Simulation summary

| Formula | Space group | System | Method | Theoretical minimum direct band gap [eV] |
|---|---|---|---|---|
| In2GaP2As | Cm | using the In2GaP2Sb cell parameters | MS2 | 0.352 |
| yttrium indium aluminum nitride Y4InAl2N7 | R3m | - | DFT (LDA) | 1.297 |
| HfSn4S6Se4 | P3m1 | +0.75% isotropic strain within the (0001) plane | r2SCAN+D3(BJ) | 1.304 |
| Sr2SbSnAs | P21/m | - | DFT-HSE06 | 1.049 |
| ordered Cs0.5Na0.5ZnSb | P-3m1 | - | sX-LDA | 0.918 |
| Al2B3N5 | Imm2 | +2% biaxial strain in (001), no Poisson relaxation | DFT-r2SCAN | 3.754 |
| Ge2C3 | R3m | - | DFT (LDA) | 0.325 |
| indium aluminum arsenide In5Al2As7 | R3m | using the In5Al2P7 cell parameters | DFT-HSE06 | 1.488 |
| calcium tin selenide Ca3SnSe4 | P4/mmm | -2.4% isotropic strain within the (001) plane | AM05 | 0.287 |
| GaBP2 | P3m1 | +0.8% isotropic strain within the (10-10) plane | sX-LDA | 1.352 |
| lithium yttrium chloride LiYCl4 | C2/m | uniaxially strained by +2% along [010], zero transverse strain | DD-r2SCANH+SOC | 7.371 |
| Li2ZnSiTe4 | I-42m | - | r2SCANh | 1.888 |
| ZnIn2S2Se2 | P1 | - | optB88-vdW+U | 1.213 |
| LuAuOS | Cmme | - | RS-DDH | 0.976 |
| Ca6TiS8 | Fm-3m | - | HISS+SOC | 2.996 |
| anhydrite (CaSO4) | Cmcm | - | MN15 | 10.31 |